With DFT-PBEsol, we obtain for the (111) surface of diamond-cubic Ge [Fd-3m] (9.9 Å film, hydrogen-capped) a surface formation energy with respect to the bulk and H2 molecules of 0.311 J/m2.